- Al3GaP4 (P-43m): revPBE energy relative to the composition-weighted average of AlP and GaP in their F-43m forms 1.504 meV atom⁻¹